Within r2SCAN+rVV10, a 5-atom Ta nanocluster on a bare rutile TiO2(110) support (remark: depends on the slab's thickness; this method missed its lab check; reactions weren't searched for, so a lower one may exist) is found to have an energy of a form that breaks surface bonds, relative to the lowest intact form of -1.04 eV.